{"formula": "hydroxylated (101) surface of α-cristobalite SiO2, 4.9 OH nm⁻², all single silanols", "case": "reaction O-H* + SbI3 → O-SbI2* + HI (first ligand exchange), slab model with a 1.63 nm² lateral cell", "xc": "transition-state theory on ωB97M-V//r2SCAN+rVV10 with a CCSD(T) cluster correction", "remark": "r2SCAN+rVV10 missed its lab check on barriers; a higher saddle may lie on the way", "log10 r (r in s⁻¹ per free site), from the gas phase at 1 Torr and 100 °C": -5.1, "log10 r (r in s⁻¹ per free site), from the gas phase at 1 Torr and 200 °C": -4.2, "log10 r (r in s⁻¹ per free site), from the gas phase at 1 Torr and 300 °C": -3.6, "log10 r (r in s⁻¹ per free site), from the gas phase at 1 Torr and 400 °C": -3.1, "log10 of the rate constant in s⁻¹ from the adsorbed state at 100 °C": -2.5, "log10 of the rate constant in s⁻¹ from the adsorbed state at 200 °C": 0.5}
{"formula": "hydroxylated rutile SnO2(110) with 4.7 terminal OH and 4.7 μ-OH per nm²", "case": "reaction O-H* + Si2Cl6 → O-Si(SiCl3)Cl2* + HCl (first ligand exchange; SiCl3 = trichlorosilyl), slab model with a 1.29 nm² lateral cell", "xc": "transition-state theory on RPBE//r2SCAN+rVV10", "remark": "r2SCAN+rVV10 missed its lab check on barriers; a barrierless path may exist; sensitive to the slab's thickness", "log10 r (r in s⁻¹ per free site), from the gas phase at 1 Torr and 100 °C": -20.2, "log10 r (r in s⁻¹ per free site), from the gas phase at 1 Torr and 200 °C": -16.1, "log10 r (r in s⁻¹ per free site), from the gas phase at 1 Torr and 300 °C": -13.4, "log10 r (r in s⁻¹ per free site), from the gas phase at 1 Torr and 400 °C": -11.4}
{"formula": "β-phase Si3N4(0001) with surface group densities of 6.0 nm⁻² (NH2) and 6.0 nm⁻² (NH)", "case": "reaction N-Zr(NEtMe)3* + NH3 → N-Zr(NH2)(NEtMe)2* + HNEtMe (co-reactant's ligand exchange; following N-H* + Zr(NEtMe)4 → N-Zr(NEtMe)3* + HNEtMe; the grafted Zr is bonded to one NH and one NH2 of the surface), slab model with a 1.50 nm² lateral cell", "xc": "transition-state theory on r2SCAN+rVV10", "remark": "this method missed its lab check on barriers", "log10 r (r in s⁻¹ per free site), from the gas phase at 1 Torr and 100 °C": 0.0, "log10 r (r in s⁻¹ per free site), from the gas phase at 1 Torr and 200 °C": 0.5, "log10 r (r in s⁻¹ per free site), from the gas phase at 1 Torr and 300 °C": 0.9, "log10 r (r in s⁻¹ per free site), from the gas phase at 1 Torr and 400 °C": 1.2, "log10 of the rate constant in s⁻¹ from the adsorbed state at 100 °C": 2.1, "log10 of the rate constant in s⁻¹ from the adsorbed state at 200 °C": 4.4}
{"formula": "Ge(100)-(2×1) with mixed SH/H termination, one SH and one H on every dimer, all SH on a common side of the row", "case": "etch step (*Ge)2(*GeH)Ge(SH) + HF(g) → (*Ge)2GeF(SH) + *GeH2 (HF breaking the Ge-Ge dimer bond), site Ge starting with bonds to S at 2.26 Å and to Ge at 2.45, 2.46, 2.50 Å, 1.28 nm² cell", "xc": "transition-state theory on rev-vdW-DF2//r2SCAN+rVV10", "remark": "r2SCAN+rVV10 missed its lab check on barriers", "log10 r (r in s⁻¹ per free site) from the gas phase at 1 Torr, 25 °C": -12.5, "log10 r (r in s⁻¹ per free site) from the gas phase at 1 Torr, 250 °C": -5.8, "log10 r (r in s⁻¹ per free site) from the gas phase at 1 Torr, 600 °C": -2.1, "log10 of the rate constant (s⁻¹) from the adsorbed state at 25 °C": -9.7, "log10 of the rate constant (s⁻¹) from the adsorbed state at 250 °C": 0.0, "log10 of the rate constant (s⁻¹) from the adsorbed state at 600 °C": 5.1}
{"formula": "hydroxylated α-Al2O3(0001), with 15.3 bridging OH per nm²", "case": "reaction O-AlMe(OiPr)* + H2O2 → O-Al(OMe)(OiPr)* + H2O (oxidant's insertion; following O-H* + AlMe2(OiPr) → O-AlMe(OiPr)* + CH4; the grafted Al is bonded to one O and one OH of the surface), 1.37 nm² cell", "xc": "transition-state theory on rev-vdW-DF2//r2SCAN+rVV10", "remark": "not checked against measurements", "log10 r (r in s⁻¹ per free site), from the gas phase at 1 Torr and 400 °C": 4.6, "log10 of the rate constant in s⁻¹ from the adsorbed state at 100 °C": 6.8, "log10 of the rate constant in s⁻¹ from the adsorbed state at 200 °C": 8.0, "log10 of the rate constant in s⁻¹ from the adsorbed state at 300 °C": 8.8, "log10 of the rate constant in s⁻¹ from the adsorbed state at 400 °C": 9.4}
{"formula": "clean (001) facet of β-Mo2N", "case": "etch step CF4(g) → CF3 (on 3 Mo) + F (on 1 Mo) (CF4 breaking its C-F bond), periodic surface cell, 1.44 nm² in area", "xc": "transition-state theory on rev-vdW-DF2//r2SCAN+rVV10", "remark": "not checked against measurements; its electronic state is in doubt; r2SCAN+rVV10's magnetism here may be an artefact; the surface is metastable, as it has a lower form", "log10 r (r in s⁻¹ per free site) from the gas phase at 1 Torr, 25 °C": -8.8, "log10 r (r in s⁻¹ per free site) from the gas phase at 1 Torr, 250 °C": -3.6, "log10 r (r in s⁻¹ per free site) from the gas phase at 1 Torr, 600 °C": -0.5, "log10 of the rate constant (s⁻¹) from the adsorbed state at 25 °C": -0.5}
{"formula": "Si(111), with one Cl on each top Si atom", "case": "etch step (*Si)3SiCl + H(g) → (*Si)2SiHCl + *Si• (H• breaking the Si-Si back bond), 1.15 nm² cell", "xc": "transition-state theory on HSE06-D3(BJ)//r2SCAN+rVV10 with a ωB97M-V cluster correction", "remark": "r2SCAN+rVV10 missed its lab check on barriers; semilocal DFT tends to lower or remove radicals' barriers; the saddle may be that of another motion", "log10 r (r in s⁻¹ per free site) from the gas phase at 1 Torr, 25 °C": -1.1, "log10 r (r in s⁻¹ per free site) from the gas phase at 1 Torr, 250 °C": 1.5, "log10 r (r in s⁻¹ per free site) from the gas phase at 1 Torr, 600 °C": 3.0}
{"formula": "bare Si0.5Ge0.5(100), with buckled dimers (p(2×2))", "case": "etch step CHF3(g) → CHF2 (on 1 Ge) + F (on 1 Si) (CHF3 breaking its C-F bond), 1.22 nm² cell", "xc": "transition-state theory on RPBE//r2SCAN+rVV10", "remark": "not checked against measurements; one random arrangement of the alloy", "log₁₀ of the barrier-crossing rate (s⁻¹ per free site) from the gas phase at 25 °C and 1 Torr": -15.9, "log₁₀ of the barrier-crossing rate (s⁻¹ per free site) from the gas phase at 250 °C and 1 Torr": -8.3, "log₁₀ of the barrier-crossing rate (s⁻¹ per free site) from the gas phase at 600 °C and 1 Torr": -4.0}
{"formula": "diamond(100)-(2×1), with one H on each dimer atom", "case": "etch step (*C)2(*CH)CH + HF(g) → (*C)(*CH)CHF + *CH (HF breaking the C-C back bond), simulation box with 1.01 nm² in-plane area", "xc": "transition-state theory on HSE06-D3(BJ)//r2SCAN+rVV10", "remark": "r2SCAN+rVV10 missed its lab check on barriers", "log₁₀ of the barrier-crossing rate (s⁻¹ per free site) from the gas phase at 25 °C and 1 Torr": -75.3, "log₁₀ of the barrier-crossing rate (s⁻¹ per free site) from the gas phase at 250 °C and 1 Torr": -41.8, "log₁₀ of the barrier-crossing rate (s⁻¹ per free site) from the gas phase at 600 °C and 1 Torr": -23.9, "log10 of the rate constant in s⁻¹ for reaction from the adsorbed state at 25 °C": -69.0}
{"formula": "H-terminated 4H-SiC(000-1) (one H per surface C atom)", "case": "etch step H2O2(g) → H2O (near the surface, with no covalent bond to it) + O (on the site's neighbour Si and a further C), with the surface's Si-C parted (the first reaction of H2O2 near the C-Si back bond of (*Si)3CH), simulation box with 0.98 nm² in-plane area", "xc": "transition-state theory on HSE06-D3(BJ)//r2SCAN+rVV10", "remark": "r2SCAN+rVV10 missed its lab check on barriers; a structure isn't fully relaxed; another bond may react more easily; on the hexagonally stacked one of this polytype's two terraces", "log₁₀ of the barrier-crossing rate (s⁻¹ per free site) from the gas phase at 25 °C and 1 Torr": -31.8, "log₁₀ of the barrier-crossing rate (s⁻¹ per free site) from the gas phase at 250 °C and 1 Torr": -17.1, "log₁₀ of the barrier-crossing rate (s⁻¹ per free site) from the gas phase at 600 °C and 1 Torr": -9.0, "log10 of the rate constant in s⁻¹ for reaction from the adsorbed state at 25 °C": -25.6, "log10 of the rate constant in s⁻¹ for reaction from the adsorbed state at 250 °C": -9.8}
{"formula": "hydrogen-passivated germanium (001) surface with 2×1 periodicity", "case": "reaction BCl3(g) + H* → BCl2* + HCl(g) (exchange with a surface group; the two bonds swap partners) at a surface Sn atom next to Ge, slab model with a 2.56 nm² lateral cell", "xc": "transition-state theory on rev-vdW-DF2//r2SCAN+rVV10", "remark": "not checked against measurements", "log10 r (r in s⁻¹ per free site), from the gas phase at 1 Torr and 300 °C": -6.5, "log10 r (r in s⁻¹ per free site), from the gas phase at 1 Torr and 400 °C": -5.2, "log10 r (r in s⁻¹ per free site), from the gas phase at 1 Torr and 500 °C": -4.2, "log10 of the rate constant in s⁻¹ from the adsorbed state at 300 °C": 1.9, "log10 of the rate constant in s⁻¹ from the adsorbed state at 400 °C": 3.6, "log10 of the rate constant in s⁻¹ from the adsorbed state at 500 °C": 4.9}
{"formula": "β-phase ZrF4(100) with a single added ZrF4 unit", "case": "ligand transfer F* + AlCl(CH3)2 → Cl* + AlF(CH3)2, which hands Cl to the added Zr atom (originally bonded to 6 F; already with 2 Cl in place of as many F), periodic surface cell, 1.54 nm² in area", "xc": "transition-state theory on rev-vdW-DF2//r2SCAN+rVV10", "remark": "r2SCAN+rVV10 missed its lab check on barriers; a higher saddle may lie on the way; a lower path may exist; the barrier may be largely the molecule's release from another site; the products lie above the transition state", "log10 r (r in s⁻¹ per free site) from the gas phase at 1 Torr, 250 °C": 2.2, "log10 r (r in s⁻¹ per free site) from the gas phase at 1 Torr, 350 °C": 1.8, "log10 of the rate constant (s⁻¹) from the adsorbed state at 150 °C": 0.0, "log10 of the rate constant (s⁻¹) from the adsorbed state at 250 °C": 2.4, "log10 of the rate constant (s⁻¹) from the adsorbed state at 350 °C": 4.0}
{"formula": "adsorbate-free Pd(111)", "case": "reaction N2H4 → NHNH2* + H* (dissociative adsorption), slab model with a 1.05 nm² lateral cell", "xc": "transition-state theory on rev-vdW-DF2//r2SCAN+rVV10", "remark": "r2SCAN+rVV10 missed its lab check on barriers; its electronic state is in doubt", "log10 r (r in s⁻¹ per free site), from the gas phase at 1 Torr and 300 °C": 4.8, "log10 r (r in s⁻¹ per free site), from the gas phase at 1 Torr and 400 °C": 4.3, "log10 of the rate constant in s⁻¹ from the adsorbed state at 100 °C": 3.3, "log10 of the rate constant in s⁻¹ from the adsorbed state at 200 °C": 5.3, "log10 of the rate constant in s⁻¹ from the adsorbed state at 300 °C": 6.6, "log10 of the rate constant in s⁻¹ from the adsorbed state at 400 °C": 7.6}